First-principles data

r2SCAN+rVV10 predicts that a rearranged form of amorphous SiO2 with free OH, after adsorbing 2.8 HCl per nm² (1.45 nm² cell) (remark: a rebuilt layer, which a real surface needn't reach; from a provisional projection; one patch of a glass that a learned potential made) has an average ICOHP of the Cl-Si bonds for added Cl coordinated to 1 Si of -8.20 eV and a mean chlorine–silicon bond order (ICOBI) for added chlorine bound to 1 Si of 0.90.